| crystal | space group | case | functional | remark | result | experimental value |
|---|---|---|---|---|---|---|
| HfGeSi2O8 | I-4m2 | - | DFT-LDA | doubtful: it includes the strain energy of another functional's geometry | formation energy from the elements -2.96 eV atom⁻¹ | - |
| Ge4Si | Imma | Si_{Ge}^0 center (site 4 of 4), 30-atom supercell, Si-rich conditions | SevenNet-0 (machine-learned potential) | - | defect formation energy -0.02 eV | - |
| hexagonal CsMgCl3 | - | V_{Cs}^0 center, 30-atom supercell | r2SCAN meta-GGA | - | average outward movement of the atoms coordinating the defect site 0.029 Å; greatest distance moved by any host atom 0.047 Å | - |
| HfTi2N2O | I4mm | (110) surface, 8.6 Å film | DFT-LDA | - | mean density of states in a window of roughly ±0.2 eV centred on EF 0.496 states/eV per atom | - |
| TaN | - | (11-20) thin film, approx. thickness 10 Å, V instead of the outermost Ta | GGA-PBEsol | - | total magnetic moment per atom 0.22 μB/atom | - |
| SnSi3O8 | Immm | V_{Si}^0 center (site 1 of 2), 36-atom supercell | TPSS | - | total magnetic moment per cell 3.932 Bohr magnetons; highest spin moment of any atom 0.500 Bohr magnetons | - |
| Ba2HfSi2O8 | P4bm | - | DFT-LDA | - | average electron effective mass 0.50 m0 | - |
| RbC8 | P6/mmm | - | PET-OMat-S (machine-learned potential) | - | formation energy from the elements -0.16 eV atom⁻¹ | RbC8 (Fddd): formation enthalpy = -48.5 kJ/mol (from graphite and excess metal) |
| beta-Sb2Te3 | C2/m | Cd substituting for Sb (site 2 of 2), 1 in 12 | PET-OMAD-S (machine-learned potential) | doubtful | substitutional energy -0.32 eV | - |
| KNi2Se2 | I4/mmm | (100) surface, 5.8 Å slab | DFT-LDA | doubtful: it includes the strain energy of another functional's geometry | surface energy 0.61 J/m^2 | - |
| LaIrCd | P-62m | - | PET-OMat-S (machine-learned potential) | - | Hill shear modulus 29.08 GPa; Young's modulus (Voigt–Reuss–Hill average) 78.66 GPa; elastic stiffness constant C11 116.3 GPa; elastic stiffness constant C12 71.51 GPa; elastic stiffness constant C13 73.30 GPa; elastic stiffness constant C33 131.8 GPa | - |
| In6Te7Se | C2/m | close pair | SevenNet-0 (machine-learned potential) | doubtful: it includes the strain energy of another functional's geometry | binding energy Eb of the defect pair (negative for attraction) -0.011 eV | - |